DFT results

VW2N3 in R32 was studied in WC, where its formation energy from the elements equals -0.72 eV/atom.
CoPtH6 in R-3, no. 148 was studied in mBEEF, where its formation energy from the elements equals 0.17 eV/atom.